1. adsorbate-free Co(0001), surface Co atom (bonded to 9 Co, and to C of the adsorbate; 0.1 Å above the adsorbate-free surface's top heavy atom; one of 6 alike) beside reacted InMe3 (split into CH3In (on Co) and 2 × CH3 (on Co)), adsorption density 1.19 nm⁻²: RPBE ΔSCF on r2SCAN+rVV10 geometries (remark: its lab check passed, but had no case like this; its calibration, in a metal, may not carry over; other products may be lower; about the mean of a spin-split line) Co 2p3/2 core-level binding energy (CLBE, Fermi-level reference, aligned to one measured peak) 778.17 eV
2. adsorbate-free CoSi₂(111) cut to expose an intact Si-Co-Si sandwich layer, surface Co atom (bonded to H and 7 Si; 0.6 Å below the adsorbate-free surface's top heavy atom) beside reacted SiH3(NiPr2) (split into C6H16NSi (on Co and Si) and H (on Co and Si)), adsorption density 0.91 nm⁻²: PBEsol ΔSCF on r2SCAN+rVV10 geometries (remark: its lab check passed, but had no case like this; its calibration, in a metal, may not carry over; other products may be lower) Co 2p3/2 core-level binding energy (CLBE, Fermi-level reference, aligned to one measured peak) 778.53 eV